Computed values

compound	symmetry	system	experimental value	method	remark	ΔHf [eV atom⁻¹]
ordered Al0.5In0.5Te0.5S2.5	P1, No. 1	-	-	r²SCAN	doubtful: it includes the strain energy of another functional's geometry	-0.6
Mn6CN2	P-31m	-	-	r²SCAN	doubtful	-0.3
Mo3B4	Immm, No. 71	-	-	r²SCAN	-	-0.4
Mn5B6	Cmmm	spins ferromagnetic	-	GGA-PBEsol	-	-0.5
NbV2As	Cmcm, No. 63	-	-	r²SCAN	-	-0.5
Fe4CoPt3	P4/mmm, No. 123	-	-	AM05	doubtful: it includes the strain energy of another functional's geometry	-0.1
Sr2CoNbO6	Fm-3m	-	-	MS2	doubtful: it includes the strain energy of another functional's geometry	-2.7
NiCu3Al4	Cmmm	-	-	r²SCAN	-	-0.3
IrBiO4	C2/c, No. 15	-	-	MACE-MPA-0 (machine-learned potential)	-	-1.1
Pt2PdSe6	P-31m, No. 162	ordered P-31m structure with 33% unlike-atom pairs	-	MACE-MPA-0 (machine-learned potential)	doubtful: it includes the strain energy of another functional's geometry	-0.3
In2Ga3AsSb4	R3m	-	-	GGA-PBEsol	-	-0.1
Ca2CoZnO6	C2/m, No. 12	-	-	r²SCAN	-	-1.9
Ta2NbS4	Pm, No. 6	-	-	PET-MAD-S 1.6 (machine-learned potential)	-	-1.3
LiHf2N3	P-3m1, No. 164	-	-	HSE	-	-1.7
PdPtNiGa	P4/nmm, No. 129	-	-	r²SCAN	doubtful: it includes the strain energy of another functional's geometry	-0.4
SrMnIrAs2	F222, No. 22	-	-	MS-B86bl	doubtful: it includes the strain energy of another functional's geometry	-0.6
Ti2W3Ni	C2, No. 5	-	-	LDA	doubtful: it includes the strain energy of another functional's geometry	0.1
ZrTaW2C4	C2/m	-	-	MACE-MPA-0 (machine-learned potential)	-	-0.3
Cu2AgInTiSe4	P-42m, No. 111	-	-	r²SCAN	-	-0.6
Mg5PbSSe5	R3, No. 146	-	-	vdW-DF3-opt2	doubtful: it includes the strain energy of another functional's geometry	-1.1
Hf2Zr2Al3	P6/mmm	-	-	N12	-	-0.4
LuAg2O4	I41/a	-	-	MACE-MPA-0 (machine-learned potential)	-	-1.5
Ca3Y	P4/mmm, No. 123	-	-	r²SCAN	-	0.1
Sr3Mg2Cu2As4	P-3m1, No. 164	-	-	HSE	-	-1.0
LaNiBi	P63/mmc, No. 194	-	-	HSE	doubtful: it includes the strain energy of another functional's geometry	-0.8
Pt4Ni3	R3, No. 146	ferromagnetically ordered	-	rVV10	-	0.0
Zr4WGe3	I4/mcm	-	-	HSE	-	-0.8
KLiInAs	R3m, No. 160	-	-	r²SCAN	-	-0.5
WMoRu5Ir	P1	-	-	r²SCAN	-	-0.1
MnPtAl	P63/mmc	-	-	LDA	doubtful: it includes the strain energy of another functional's geometry	-0.4
orthorhombic BaTiO3	-	-	BaTiO3 (P4mm): formation enthalpy = -397.6 kcal/mol, or -3.448 eV/atom (298 K)	RPA@r2SCAN	-	-3.4
HfAg	P4/nmm	-	-	r²SCAN	-	-0.1